Computed values

When monolayer CuScP2Se6 in the CuInP2S6 structure (relaxed from a polar start, dipole pointing up) is calculated with HSE06 on r²SCAN+rVV10 geometries (remark: not checked against measurements; another form is lower than the polar one), the out-of-plane 2D polarization (positive upward) is 4.48 pC/m and the electrostatic potential jump across the slab, top minus bottom vacuum is 0.506 V.